Crystal	System	Method	Remark	Highest occupied level relative to that of the polar Pca2_1 film, aligned at the anions [eV]	Conduction band minimum relative to that of the polar Pca21 film (aligned at the anions) [eV]
Al/Nb co-substituted Pca2₁ HfO2 (Al on 6.25% of cation sites, Nb on 6.25% of cation sites)	ε_xx = ε_yy = 0% referred to the polar phase's (001) plane, this phase's own lowest-energy orientation, one SQS realization, Hf28Al2Nb2O64	HSE06 on r²SCAN+rVV10 geometries	not checked against measurements	0.00	0.00
monoclinic (P21/c) ZrO2 with Nd on 6.25% of the cation sites and compensating vacancies on 1.56% of the O sites	clamped to the polar phase's (001) plane at 0% biaxial strain, in its own lowest orientation, one quasi-random Zr30Nd2O63 cell	HSE06 on r²SCAN+rVV10 geometries	not checked against measurements; 4f levels left out	-0.09	0.08